{"compound": "Pd6Pt5In", "space_group": "Cmmm", "method": "DFT (r2SCAN)", "interband part of Im ε(ω) at a photon energy of 0.5 eV": 133, "interband part of Im ε(ω) at a photon energy of 0.75 eV": 77, "interband part of Im ε(ω) at a photon energy of 1 eV": 54, "interband part of Im ε(ω) at a photon energy of 1.25 eV": 39, "interband part of Im ε(ω) at a photon energy of 1.5 eV": 30, "interband part of Im ε(ω) at a photon energy of 2 eV": 18}
{"compound": "tetragonal RhZrHf", "space_group": "P4/nmm", "method": "DFT (r2SCAN)", "interband part of Im ε(ω) at a photon energy of 0.5 eV": 76, "interband part of Im ε(ω) at a photon energy of 0.75 eV": 48, "interband part of Im ε(ω) at a photon energy of 1 eV": 28, "interband part of Im ε(ω) at a photon energy of 1.25 eV": 24, "interband part of Im ε(ω) at a photon energy of 1.5 eV": 25, "interband part of Im ε(ω) at a photon energy of 2 eV": 28}
{"compound": "La2RhZn4Ga3", "space_group": "P-4m2", "method": "DFT (r2SCAN)", "interband part of Im ε(ω) at a photon energy of 0.5 eV": 64, "interband part of Im ε(ω) at a photon energy of 0.75 eV": 53, "interband part of Im ε(ω) at a photon energy of 1 eV": 35, "interband part of Im ε(ω) at a photon energy of 1.25 eV": 32, "interband part of Im ε(ω) at a photon energy of 1.5 eV": 29, "interband part of Im ε(ω) at a photon energy of 2 eV": 20}
{"compound": "rhombohedral Ga2Nb2Ti3", "space_group": "R-3m", "method": "DFT (r2SCAN)", "interband part of Im ε(ω) at a photon energy of 3 eV": 20, "interband part of Im ε(ω) at a photon energy of 5 eV": 11}